Calculated properties

According to ωB97M-V with measured sublimation enthalpies, the reaction NiCp2(g) + 10 H2O2(g) → Ni(s) + 10 CO2(g) + 15 H2(g) (remark: this method missed its lab check) has a reaction enthalpy at 298 K of -29.41 eV.
At the ωB97M(2) with measured sublimation enthalpies level, the reaction 2 WOCl4(g) + B2H6(g) → W(s) + WO2Cl2(g) + 2 BCl3(g) + 3 H2(g) (remark: the same calculation in ωB97M-V missed its lab check) shows a reaction enthalpy at 298 K of -1.64 eV.
At the ωB97M(2) with measured sublimation enthalpies level, the reaction Rh(hfac)(CO)2(g) + 7/4 O3(g) → Rh(s) + 5/4 CF4(g) + 23/4 CO(g) + 7/4 O2(g) + HF(g) (hfac: hexafluoroacetylacetonate) (remark: the same calculation in ωB97M-V missed its lab check) shows a reaction enthalpy at 298 K of -5.07 eV.